First-principles data

* gas-phase ion-pair formation e⁻ + TiCl2(NEtMe) → TiCl(NEtMe)⁺ + Cl⁻ + e⁻: PBE0-D3(BJ)//ωB97X-D3(BJ) (remark: not checked against measurements) thermochemical threshold energy at 0 K 7.60 eV
* polar dissociation of an isolated PtOF molecule to PtF⁺ and O⁻ by electron impact: PBE0-D3(BJ)//ωB97X-D3(BJ) (remark: not checked against measurements; a ground state's spin is unsure) thermochemical threshold energy at 0 K 12.87 eV
* polar dissociation of an isolated TiF2 molecule to TiF⁺ and F⁻ by electron impact: PBE0-D3(BJ)//ωB97X-D3(BJ) (remark: not checked against measurements) thermochemical threshold energy at 0 K 10.04 eV
* the gas-phase dissociative ionization e⁻ + SnH2(tBu) → SnH(tBu)⁺ + H + 2 e⁻: ωB97M-V//ωB97X-D3(BJ) (remark: not checked against measurements) thermochemical threshold energy at 0 K 9.45 eV
* the gas-phase dissociative ionization e⁻ + SnCl2I → SnCl2⁺ + I + 2 e⁻: B2GP-PLYP-D3(BJ)//ωB97X-D3(BJ) (remark: not checked against measurements) thermochemical threshold energy at 0 K 10.74 eV
* the gas-phase ion-pair formation e⁻ + Al(OH) → Al⁺ + OH⁻ + e⁻: ωB97M-V//ωB97X-D3(BJ) (remark: not checked against measurements) thermochemical threshold energy at 0 K 9.63 eV
* gas-phase dissociative ionization e⁻ + MoMeCl4 → MoMeCl3 + Cl⁺ + 2 e⁻: CCSD(T)//ωB97X-D3(BJ) (remark: not checked against measurements; some of this molecule's thresholds have a large triples correction) thermochemical threshold energy at 0 K 15.04 eV
* the gas-phase dissociative electron attachment e⁻ + SeH(SMe) → SeH + SMe⁻: CCSD(T)//ωB97X-D3(BJ) (remark: not checked against measurements) thermochemical threshold energy at 0 K 0.50 eV
* MnCl(CO)⁻ + CO channel of dissociative attachment to MnCl(CO)2 in the gas phase: ωB97M-V//ωB97X-D3(BJ) (remark: not checked against measurements; spin-contaminated) thermochemical threshold energy at 0 K -0.49 eV
* gas-phase dissociative ionization e⁻ + IrCp(CO)(NCMe) → IrCp(NCMe) + CO⁺ + 2 e⁻, NCMe: acetonitrile: r2SCAN-D4//ωB97X-D3(BJ) (remark: not checked against measurements) thermochemical threshold energy at 0 K 16.83 eV
* polar dissociation of an isolated AsCl2Br molecule to AsCl2⁺ and Br⁻ by electron impact: PBE0-D3(BJ)//ωB97X-D3(BJ) (remark: not checked against measurements) thermochemical threshold energy at 0 K 8.02 eV
* the gas-phase dissociative electron attachment e⁻ + SiMe2I2 → SiMe2I + I⁻: ωB97M-V//ωB97X-D3(BJ) (remark: not checked against measurements) thermochemical threshold energy at 0 K 0.37 eV